First-principles data

- Al [Fm$\bar{3}$m, #225], cleavage fracture on (210) planes, interlayer spacing 0.89 Å at the cleavage plane: RPBE on rescaled r2SCAN geometries (remark: not checked against measurements) ideal work of separation to form two surfaces relaxed with (1×1) periodicity 1.898 J m⁻², rigid W$_{sep}$ (both faces together, unrelaxed) 1.958 J m⁻², peak cohesive stress in unrelaxed cleavage, approximated by the stress at r2SCAN's peak-stress opening 11.2 GPa
- Co [P63/mmc], cleavage through a sheet of As on Co sites in the (0001) plane, 4.78 As per nm² or 1 per 4 primitive cells of the plane, neutral cell, cut between atomic planes 1.98 Å apart: r2SCAN on rescaled PBEsol geometries (remark: not checked against measurements) relaxed cleavage energy (sum over both faces) 3.19 J m⁻²
- Cu [Fm$\bar{3}$m, #225], cleavage along a (111) plane doped with Al at Cu sites, 1 Al per 4 primitive in-plane unit cells (planar density 4.52 × 10¹⁴ cm⁻²), electrically neutral cell, fracture plane between layers initially 2.06 Å apart: RPBE on rescaled r2SCAN geometries (remark: not checked against measurements) relaxed cleavage energy (sum over both faces) 2.17 J m⁻²